With r2SCAN+U, we obtain for Cu2ThO4 in #88 a bulk elastic modulus of 179 GPa.

Calculations on YHfSnN3 in #1 with r2SCAN+rVV10 yield a V/N of 16.7 Å3/atom.

Measurements on Bi2O3 (P-421c) find a density of 9.17 g/cm³ (β, metastable phase). Measurements on Bi2O3 (P21/c) find a cohesive energy of 3.5977 eV per atom (298 K, standard enthalpy of atomisation). Calculations on Bi2O3 in P-421c with r2SCAN+rVV10 yield a volumetric mass density of 9.25 g/cm3 and a cohesive energy per atom of 4.06 eV atom⁻¹.

With derived from the RPA on the spins' coupling (on r2SCAN+U's orbitals), we obtain for NaMn2NS in #99 a RPA stabilisation of the most favourable antiparallel state with respect to the ferromagnet of 415 meV per magnetic atom.

With r2SCAN+U, we obtain for Li2FeF4 in #43 a modulus of rigidity of 25 GPa and a Young modulus of 67 GPa.

Calculations on Co2MnO5(OH) in #31 with HSE06 yield a calculated smallest valence-to-conduction band separation at the same k-point of 0.59 eV.

Calculations on ordered LaSb0.75As0.25 in #221 with r2SCAN+rVV10 yield a volumetric mass density of 6.16 g/cm3, an energy relative to the most stable decomposition products of 36 meV per atom, a cohesive energy per atom of 5.11 eV atom⁻¹ and a density of states at the Fermi level of 0.05 per eV per atom.

Calculations on Sc2NbO5 in #2 with r2SCAN yield a calculated smallest valence-to-conduction band separation at the same k-point of 0.95 eV.